DFT results

With r2SCAN+rVV10, we obtain for one Y atom on free-standing monolayer h-BN with a Stone-Wales defect (at the transition state for passing through) (remark: the atom heals the defect) a sheet deformation energy of 0.35 eV.
Calculations on Hf adatom on free-standing h-BN monolayer containing a four-atom nanopore (one N and its three nearest neighbours) with O in place of its 6 rim atoms (at the highest point of the minimum-energy path through the sheet) with r2SCAN+rVV10 yield a sheet deformation energy of 0.43 eV.
With r2SCAN+rVV10, we obtain for Pb single atom on a free-standing 1H-WSe2 monolayer with a single O-for-Se substitution in the top Se layer (at the highest point of the minimum-energy path through the sheet) a sheet deformation energy of 7.00 eV.
With rev-vdW-DF2, we obtain for Ca adatom on a free-standing 1H-NbS2 monolayer containing a single top-layer S vacancy (at the highest point of the minimum-energy path through the sheet) a sheet deformation energy of 4.66 eV.
Calculations on one Ta atom on unsupported 1H-MoS2 monolayer at 6% biaxial tensile strain with a closest pair of S vacancies split between the two faces (at the highest point of the minimum-energy path through the sheet) with r2SCAN+rVV10 yield a sheet deformation energy of 1.42 eV.